We ran PBEsol+SOC on a (110) slab of tetragonal TaNbCrRu in P4mm (slab thickness = 4.4 Å) and found that its net spin moment is 0.30 μ_B/atom.
When a (11-20) film of LiCrSe2 (about 7 Å thick ({110} on the underlying cubic axes), with Cu for the outermost Li) is calculated with WC, the net spin moment is 0.75 μ_B/atom.
When tetragonal CuAgMnSiS$_4$ in I-4 is calculated with SCAN, the net spin moment is 0.62 μ_B/atom.
We ran r2SCAN meta-GGA on a (11-20) slab of trigonal IrCo$_4$Ni$_3$ in P3m1 (slab thickness = 6.3 Å) and found that its net spin moment is 1.30 μ_B/atom.
When a (001) slab of orthorhombic TiV$_2$Si$_6$ in C222 (slab thickness = 6.4 Å) is calculated with HSE06 hybrid DFT, the net spin moment is 0.35 μ_B/atom.
When a (001) slab of monoclinic RhCo in C2/m (slab thickness = 17.3 Å) is calculated with r2SCAN meta-GGA, the net spin moment is 1.49 μ_B/atom.
When a (010) slab of triclinic Pd$_{13}$Ni$_2$ in P-1 (slab thickness = 12.6 Å) is calculated with DFT (PBEsol), the net spin moment is 0.42 μ_B/atom.
When MnSbSe2Br in Pnma is calculated with DFT (PBEsol) (remark: not the ground state), the net spin moment is 1.00 μ_B/atom.